Calculated properties

LaAlO3 in non-crystalline form, one H2O molecule by transition-state theory on rev-vdW-DF2 on r²SCAN+rVV10 geometries (remark: not checked against measurements; a learned potential made the glass; may hold only below about 10^-5 Pa; for the intact gas, which may also react with the glass; may be too low, as a cell with no path isn't counted; uncertain by an order of magnitude or more; a real film may be far more permeable; in some cells the gas reacts beyond the saddle, or one of the path's saddles is unconfirmed, so the barrier may be too low, or a lower path may be missing) => log₁₀ P in mol/(m·s·Pa) at 25 °C (dilute gas, median over one cell) -44.9